Calculated properties

With r2SCAN, we obtain for trigonal HfZrSnS₆ (P3m1, No. 156) (under an applied pressure of 2 GPa) a N(E) within ~0.2 eV of EF of 0.371 states/eV per atom.
With r2SCAN, we obtain for tetragonal Ga₂InAsSb₂ (I4̄m2, No. 119) a calculated energy gap of 0.0 eV.
With WC, we obtain for a free-standing 2D crystal of BiSb₃Se₆ (biaxially strained in plane by +0.75%) an electron affinity (EA) of 5.2 eV.
Calculations on hexagonal KYAg₁₀ (P6/mmm, No. 191) with PBEsol yield a V/N of 20 Å³ per atom.